Formula  Symmetry  Case  Theory  Remark  Result
Ga$_{6}$PAs$_{5}$  P31m, trigonal  neutral vacant As site (site 1 of 2), 36 atoms per supercell  PBEsol+D3(BJ)  doubtful  net spin magnetisation per cell 0.174 μ_B; maximum local spin moment 0.015 μ_B
Al$_{2}$BiLaO$_{6}$  R3, rhombohedral  substitutional Pb on the Bi site, 1 in every 4 substituted  r2SCAN+rVV10  -  net spin magnetisation per cell 1 μ_B; maximum local spin moment 0.180 μ_B
Ag$_{2}$Au$_{9}$Mn  P4/mmm, tetragonal  neutral O at an interstitial site, 24 atoms per supercell  HSE  not the ground state  net spin magnetisation per cell 9.444 μ_B; maximum local spin moment 4.439 μ_B
Al$_{2}$In$_{4}$P$_{3}$As$_{3}$  P3m1, trigonal  neutral In-on-P antisite (site 1 of 3), 48 atoms per supercell  r2SCAN+rVV10  doubtful  net spin magnetisation per cell 0.139 μ_B; maximum local spin moment 0.019 μ_B
eulytite-type BGO  -  substitutional Mg on the Ge site, 1 in every 6 substituted  GGA-PBEsol  -  net spin magnetisation per cell 2 μ_B; maximum local spin moment 0.136 μ_B
Ca$_{4}$OCl$_{6}$  P6$_{3}$mc, hexagonal  substitutional F on the O site, 1 in every 4 substituted  r2SCAN+D3(BJ)  -  net spin magnetisation per cell 1 μ_B; maximum local spin moment 0.093 μ_B
AlIn$_{3}$P$_{3}$As  Cm, monoclinic  neutral vacant As site (site 2 of 2), 32 atoms per supercell  LDA  doubtful  net spin magnetisation per cell 0.239 μ_B; maximum local spin moment 0.084 μ_B
Al4Sb3P  P-43m  neutral Al interstitial, 32-atom cell  HSE  doubtful  net spin magnetisation per cell 0.250 μ_B; maximum local spin moment 0.006 μ_B
hexagonal tungstic oxide  P6/mmm, hexagonal  substitutional Mn on the W site, 1 in every 6 substituted  GGA-PBEsol  -  net spin magnetisation per cell 1 μ_B; maximum local spin moment 0.965 μ_B
4H-gallium(II) selenide  -  substitutional Al on the Se site (site 3 of 4), 1 in every 24 substituted  r2SCAN+D3(BJ)  doubtful: the moment doesn't fit the electron count, so bands are partly filled on this k-mesh  net spin magnetisation per cell 0.750 μ_B; maximum local spin moment 0.111 μ_B
Sc$_{4}$Y$_{3}$N$_{7}$  Immm, orthorhombic  neutral vacant Y site (site 2 of 2), 28 atoms per supercell  TM  doubtful: the moment doesn't fit the electron count, so bands are partly filled on this k-mesh  net spin magnetisation per cell 2.039 μ_B; maximum local spin moment 0.302 μ_B
Rb2NaIrCl6  I4/m  neutral Cl vacancy (6-fold site), 30-atom cell  r²SCAN  -  net spin magnetisation per cell 1 μ_B; maximum local spin moment 0.525 μ_B
InBi$_{3}$Se$_{6}$  P2$_{1}$/m, monoclinic  substitutional Cd on the Bi site (site 1 of 3), 16.7% Cd-doped  r2SCAN+D4  doubtful  net spin magnetisation per cell 0.397 μ_B; maximum local spin moment 0.091 μ_B
NbMn2S6  -  O substituting for S (next to 1 Mn and 2 Nb) in a sheet, 1 in 18  r²SCAN  doubtful  net spin magnetisation per cell 15.01 μ_B
NbVO5  Pnma  Sc substituting for Nb, 1 in 4  r²SCAN  -  net spin magnetisation per cell 2 μ_B; maximum local spin moment 0.485 μ_B
Sc$_{2}$S$_{3}$ (scandium sesquisulfide)  Fddd, orthorhombic  substitutional Na on the Sc site (site 1 of 2), 1 in every 16 substituted  r2SCAN+D3(BJ)  doubtful: the moment doesn't fit the electron count, so bands are partly filled on this k-mesh  net spin magnetisation per cell 1.168 μ_B; maximum local spin moment 0.208 μ_B
CuSiO3  Pmma  C substituting for O (2-fold site), 1 in 24  TM  not the ground state; doubtful: the moment doesn't fit the electron count, so bands are partly filled on this k-mesh  net spin magnetisation per cell 8.49 μ_B; maximum local spin moment 0.724 μ_B
full-Heusler AuBa$_{2}$Sb  -  neutral vacant Sb site, 32 atoms per supercell  PBEsol+D3(BJ)  doubtful  net spin magnetisation per cell 0.248 μ_B; maximum local spin moment 0.004 μ_B
ZnCd$_{3}$Mg$_{2}$Se$_{6}$  Cm, monoclinic  neutral vacant Mg site (site 1 of 2), 36 atoms per supercell  r2SCAN0  doubtful  net spin magnetisation per cell 2 μ_B
Na3PuO4  Fmmm, No. 69  neutral Ar at an interstitial site (Ar_i), 32-atom supercell  r²SCAN  -  net spin magnetisation per cell 12 μ_B; maximum local spin moment 3.343 μ_B
ZrCaTeO$_{6}$  P312, trigonal  substitutional N on the O site, 1 in every 18 substituted  PBEsol+SOC  -  net spin magnetisation per cell 1 μ_B; maximum local spin moment 0.549 μ_B; maximum on-site orbital magnetic moment (absolute value) 0.001 μ_B
CaBa$_{2}$B$_{2}$S$_{6}$  C2/m, monoclinic  substitutional P on the S site (site 1 of 2), 1 in every 18 substituted  PBEsol+SOC  -  net spin magnetisation per cell 1 μ_B; maximum local spin moment 0.308 μ_B; maximum on-site orbital magnetic moment (absolute value) 0.000 μ_B
K2LiCrF6  Fm-3m  Tl substituting for K, 1 in 8  GGA-PBEsol  -  net spin magnetisation per cell 12 μ_B; maximum local spin moment 2.781 μ_B
Ge$_{4}$Si$_{3}$C$_{3}$  Cm, monoclinic  neutral vacant Ge site (next to 1 C), 30 atoms per supercell  MS-PBEl  doubtful: the moment doesn't fit the electron count, so bands are partly filled on this k-mesh  net spin magnetisation per cell 0.667 μ_B; maximum local spin moment 0.272 μ_B